Calculated properties

D022 NbAl3 (I4/mmm) by PET-OMat-S (machine-learned potential) -> V/N 16.0 Å³ per atom
IrRhTiZn (F4̄3m, cubic) by OFR2 (remark: doubtful: it includes the strain energy of another functional's geometry) -> heat of formation -0.77 eV atom⁻¹
AgInSTe (R3m, rhombohedral) by MACE-MPA-0 (machine-learned potential) -> heat of formation -0.26 eV atom⁻¹
KNaCu2Se2 (P-3m1) by optB88-vdW -> GH 23.38 GPa, VRH Young's modulus 58.96 GPa, single-crystal elastic constant C11 107.5 GPa, single-crystal elastic constant C12 43.28 GPa, single-crystal elastic constant C13 18.44 GPa, single-crystal elastic constant C33 43.14 GPa